{"formula": "O_i near the a-SiO2/a-InGaZnO4 interface", "case": "at a depth of 3.0 Å in amorphous InGaZnO4 from interface 2, bonded to 1 In + 1 O for q = +1 and to 3 In for q = -2", "xc": "HSE06", "remark": "one site in one model; one charge is only metastable; the glass itself may hold the carrier; includes a wider rearrangement of the stack; this method missed its lab check", "transition level above valence band of amorphous InGaZnO4 (0/-1) [eV]": 3.14, "transition level below conduction band of amorphous InGaZnO4 (0/-1) [eV]": -0.52, "transition level above valence band of amorphous SiO2 (0/-1) [eV]": 4.31, "transition level below conduction band of amorphous SiO2 (0/-1) [eV]": 3.16}
{"formula": "an O vacancy near the interface of amorphous Al2O3 on amorphous InGaZnO4", "case": "5.1 Å into the amorphous Al2O3 from interface 2", "xc": "r²SCAN", "remark": "one site in one model; one charge is only metastable; includes a wider rearrangement of the stack; a lower structure may be missing; the same calculation in HSE06 missed its lab check", "transition level above valence band of amorphous InGaZnO4 (+2/+1) [eV]": 4.04, "transition level above valence band of amorphous InGaZnO4 (+2/0) [eV]": 3.17}